| Formula | System | Method | Remark | Result |
|---|---|---|---|---|
| two-atom system of uncharged Li and Ar in free space | lowest electronic state found, relative to the separate atoms | scalar-relativistic ωB97M-V | not checked against measurements | pair potential V(r) at r = 2 Å 0.603 eV; pair potential V(r) at r = 2.2 Å 0.363 eV; pair potential V(r) at r = 2.4 Å 0.250 eV; pair potential V(r) at r = 2.6 Å 0.184 eV; pair potential V(r) at r = 2.8 Å 0.139 eV; pair potential V(r) at r = 3 Å 0.105 eV |
| amorphous form of InGaZnO₄ | Zn atom (bonded to 5 O at 1.98 to 2.27 Å), defect-free, quenched sample 3 | r²SCAN with semicore states | such values missed their lab check; a learned potential made the glass | electric quadrupole interaction constant C_Q(⁶⁷Zn) 26.8 MHz |
| loss of one Cl atom from adsorbed MoCl₂ to the Mo(110) surface, leaving MoCl* and Cl*, at a chlorine precoverage of 7.1 atoms per nm² | 1.12 nm² cell | harmonic transition-state theory on RPBE//rev-vdW-DF2 | the layer rearranges into a higher form than its reference, and a lower one may exist; the saddle has no imaginary mode on a rigid slab | lg(k_fwd/s⁻¹) at 200 °C 6.5; lg(k_fwd/s⁻¹) at 300 °C 7.6; lg(k_fwd/s⁻¹) at 400 °C 8.3; log10 of the site-normalized backward rate constant in s⁻¹ at unit coverages, 300 °C 7.7 |
| adsorbate-free Pt(111) | one impact of a neutral 6.8 eV Xe atom, incident at 45° from the normal, on a line that passes 0.70 Å from Pt at the top and 1.57 Å from Pt at the top, slab at 0 K, depths below the host's highest atom, negative above it | r²SCAN molecular dynamics | one trajectory, not a mean | nearest-neighbor distance of the projectile at t = 129.4 fs 2.17 angstrom; nearest-neighbor distance of the projectile at t = 141.4 fs 2.23 angstrom; nearest-neighbor distance of the projectile at t = 201 fs 3.34 angstrom; nearest-neighbor distance of the projectile at t = 230.1 fs 3.60 angstrom; nearest-neighbor distance of the projectile at t = 259.1 fs 3.95 angstrom; nearest-neighbor distance of the projectile at t = 317.6 fs 4.78 angstrom |
| substitutional Ta at the Ni site 0.7 Å below the Si-terminated NiSi₂(111) surface | - | rev-vdW-DF2 | - | height of the tantalum atom over the uppermost atoms of the pristine surface -0.35 angstrom; off-site displacement of Ta 0.37 angstrom; nearest-neighbor Ta–Si distance 2.55 angstrom; Bader charge of the tantalum atom 0.77 e; maximum displacement of the host atoms 0.49 angstrom |
| H-elimination step cyclo[C(CHCH)CCHCHCH]* → cyclo[C(CHC)CCHCHCH]* + H* on an Rh(211) slab | - | rev-vdW-DF2 | not checked against measurements | energy change of the surface reaction, each species adsorbed on its own -0.07 eV |
| amorphous In-Ga oxide (In:Ga = 2:1) | O atom (neighbours In at 2.06 Å (which has 3 O), In at 2.08 Å (5 O), In at 2.11 Å (5 O); 4.18 Å from the defect) at an O vacancy holding one H (charge 0; as H on metal; the missing O was bonded to 2 In and 1 Ga; nearest metals Ga at 1.9 Å, In at 2.2 Å, In at 2.3 Å, In at 3.4 Å and In at 3.5 Å) | LAK on r²SCAN geometries | not checked against measurements; a learned potential made the glass; this form is never the stable one in HSE06 | ¹⁷O isotropic hyperfine coupling constant -61.1 MHz; smallest-magnitude principal value of the ¹⁷O hyperfine tensor -45.3 MHz; intermediate-magnitude principal component of the oxygen-17 hyperfine interaction -45.7 MHz; largest-magnitude principal value of the ¹⁷O hyperfine tensor -92.4 MHz |
| gaseous FeCl(CO)2 | name: dicarbonylchloroiron | ωB97M-V without VV10//ωB97X-D3(BJ) | a ground state's spin is unsure | permanent dipole moment 4.32 D |
| the reaction H2* → 2 H* on Ru(0001) precovered with 1.3 chd per nm² | 1.59 nm² cell, chd: 1,3-cyclohexadiene | r²SCAN+rVV10//rev-vdW-DF2 | the same calculation in rev-vdW-DF2 missed its lab check on clean surfaces' barriers; the search may have missed a lower arrangement of the layer | intrinsic activation energy of the surface step, from the adsorbed reactant 0.18 eV; activation energy of the reverse reaction from the separately adsorbed products 0.93 eV; TS energy vs. gas-phase reactant -0.47 eV |
| two-atom system of uncharged Mg and Rb in free space | lowest electronic state found, positive if the Rb end is positive | scalar-relativistic r²SCAN | - | electric dipole moment μ(r = 0.5 Å) 2.96 D; electric dipole moment μ(r = 0.6 Å) 2.11 D; electric dipole moment μ(r = 0.7 Å) 2.08 D; electric dipole moment μ(r = 0.8 Å) 3.61 D; electric dipole moment μ(r = 0.9 Å) 3.59 D; electric dipole moment μ(r = 1 Å) 3.49 D |
| an O vacancy holding one H in amorphous In-Ga-Zn oxide (In:Ga:Zn = 1:1:2) | mean over 4 sites with 2 Ga + 1 Zn around the site | HSE06 | a learned potential made the glass; not checked against measurements; leaves out levels buried in the valence band; some of its traps are shallow in r2SCAN, and may ionise in a larger cell | occupied defect Kohn–Sham eigenvalue relative to the CBM, charge -1 -1.05 eV |
| In-Ga-Zn oxide (amorphous, 5:1:3 metal atomic ratio) | nearest metal to an H on metal at an O vacancy holding one H (charge +1) | r²SCAN ΔSCF | not checked against measurements; a learned potential made the glass; without the cell's charged background, about 0.2 eV higher per unit of positive charge | avg. ΔBE(Ga 2p) (4 Ga sites, vs. mean Ga BE of the defect-free film) 0.43 eV; lowest Ga 2p binding energy shift among 4 Ga sites with respect to the Ga average in the defect-free film 0.19 eV; highest Ga 2p core-level shift among 4 Ga sites, relative to the mean Ga 2p binding energy of the defect-free film 0.69 eV |
| extra Cd atom in organosilicate glass (SiCOH) with CH₂ as a quarter of its bridges | charge 0, mean over cells | DD-PBE0 on r²SCAN geometries | not checked against measurements; the glass is a bond-switching model; a saddle is unconfirmed | Em for migration 10 Å away from the lowest-energy site 1.16 eV |
| gas-phase dissociative electron attachment e⁻ + SnMe3(CH2tBu) → SnMe2(CH2tBu) + CH3⁻ | - | ωB97M-V//ωB97X-D3(BJ) | not checked against measurements | thermochemical threshold Eth(0 K) 2.92 eV |
| In-Ga-Zn oxide (amorphous, 4:2:3 metal atomic ratio) | In atom (bonded to 5 O at 2.07 to 2.19 Å), defect-free, quenched sample 5 | r²SCAN with semicore states | such values missed their lab check, which had only other elements; a learned potential made the glass | ¹¹⁵In NMR quadrupolar coupling parameter C_Q 118 MHz |
| amorphous In-Ga-Zn oxide (In:Ga:Zn = 3:2:1) | In atom (bonded to 5 O; 2.75 Å from the defect) at interstitial H (charge -1; as a hydroxyl; nearest metals Ga at 2.4 Å, Zn at 2.6 Å, In at 2.7 Å, Ga at 2.8 Å and In at 2.9 Å) | LAK on r²SCAN geometries | such values missed their lab check, which had only other elements; a learned potential made the glass; it may ionize in a larger cell; metals trap two of the electrons, and in HSE06 such forms are almost never as stable as charge +1 | ¹¹⁵In NMR quadrupolar coupling parameter C_Q -144 MHz |
| (101) surface of α-cristobalite SiO₂ with 4.9 Q³ silanols/nm² | band of the Si-O stretch of OH bonded to Si (mixed with the bend of OH bonded to Si; motion of the slab's own bonds; the lower in wavenumber of 2 such; 2 modes per cell) at the reacting site before the step O-MoCl4* + H2O → O-MoCl3(OH)* + HCl (earlier: MoCl5 binds at O-H and loses Cl as HCl), 1.6 nm² cell | r²SCAN+rVV10 | such values missed their lab check in r2SCAN+rVV10 | harmonic vibrational frequency (intensity-weighted average) 906 cm^-1; harmonic wavenumber ν̃ of the deuterated analogue (D instead of H) 885 cm^-1 |
| clean Si(001)-2x1 | reaction AsH3(g) → AsH2* + H* (dissociative adsorption; AsH2 goes to the Si atom and H to the Sn atom) at the two atoms of one dimer (bare Si and bare Sn), 2.36 nm² cell | transition-state theory on HSE06-D3(BJ)//r²SCAN+rVV10 | r2SCAN+rVV10 missed its lab check on barriers; a lower path may exist | log10 of the rate constant in s⁻¹ from the adsorbed state at 800 °C 8.0; log10 of the rate constant in s⁻¹ from the adsorbed state at 1000 °C 8.7 |
| interstitial H in amorphous In-Zn oxide (In:Zn = 5:1) | 174-atom sample no. 5 | r²SCAN + transition-state theory | a learned potential made the glass; not checked against measurements | H/D diffusivity ratio, DH/DD, at 100 °C 2.9; H/D diffusivity ratio, DH/DD, at 200 °C 2.2; H/D diffusivity ratio, DH/DD, at 300 °C 1.9; H/D diffusivity ratio, DH/DD, at 400 °C 1.7 |
| gas-phase reaction TeCl(OMe) → TeCl + OMe | - | PBE0-D3(BJ) | - | length of the Te-O bond to the dissociating ligand before dissociation 1.933 angstrom; total Wiberg-Mayer bond order to the dissociating ligand 0.85; relaxed force constant of the dissociating bond 341 N/m; QTAIM charge of the leaving ligand in the reactant -0.53 e; unrelaxed electronic dissociation energy 248 kJ mol⁻¹ |
| gas-phase reaction WCl5 + cyclo[OSiH2OSiH2] → W(OSiH2OSiH2Cl)Cl4 | second reactant: a molecular model of a siloxane ring of two Si; surface modeled: silica | ωB97M-V//ωB97X-D3(BJ) | - | Eckart transmission coefficient for the highest-energy transition state at 100 °C 1; Eckart transmission coefficient for the highest-energy transition state at 200 °C 1; Eckart transmission coefficient for the highest-energy transition state at 300 °C 1; Eckart transmission coefficient for the highest-energy transition state at 400 °C 1 |
| gas-phase dissociative electron attachment e⁻ + Nb(NMe2) → Nb + NMe2⁻ | - | PBE0-D3(BJ)//ωB97X-D3(BJ) | not checked against measurements | thermochemical threshold Eth(0 K) 2.98 eV |
| bare (100) face of MgO | surface Mg atom (bonded to 5 O, and to F of the adsorbate; 2.2 Å below the adsorbate-free surface's top heavy atom) beside reacted F2 (split into 2 × F (on Mg)), coverage 0.71 per nm² | PBEsol ΔSCF on r²SCAN+rVV10 geometries | its lab check passed, but had no case like this; its calibration, in a metal, may not carry over; other products may be lower | Mg 2p3/2 binding energy (referenced to the vacuum level of the adsorbate-free surface, calibrated to one measured line) 53.13 eV |
| amorphous In-Ga-Zn oxide (In:Ga:Zn = 1:4:1) | O atom (bonded to 2 Ga and 1 Zn; 3.36 Å from the defect) at an O vacancy holding one H (charge -1; as H on metal; the missing O was bonded to 3 Ga; nearest metals Ga at 1.8 Å, Ga at 2.0 Å, Ga at 2.3 Å, In at 2.8 Å and Ga at 2.9 Å) | LAK on r²SCAN geometries | such values missed their lab check; a learned potential made the glass; metals trap two of the electrons, and in HSE06 such forms are almost never as stable as charge +1; includes a lasting rearrangement of the glass | ¹⁷O quadrupolar coupling constant C_Q 4.10 MHz |